When an O atom (neighbours Ga at 2.00 Å (which has 6 O), In at 2.17 Å (4 O), In at 2.21 Å (5 O), Ga at 2.23 Å (4 O); 2.57 Å from the defect) at an O vacancy holding one H (charge +1; as H on metal; the missing O was bonded to 2 In and 1 Ga; nearest metals Ga at 1.9 Å, In at 2.1 Å, In at 2.7 Å, In at 3.5 Å and In at 3.6 Å) in amorphous form of InGaZnO4 is calculated with r²SCAN (remark: not checked against measurements; a learned potential made the glass; without the cell's charged background, about 0.2 eV higher per unit of positive charge; with the core hole its sign may differ), the O 1s binding energy shift in the initial-state approximation, relative to the O mean in the pristine film is -0.29 eV and the O 1s binding energy shift in the initial-state approximation, relative to the same atom without the defect is 0.36 eV.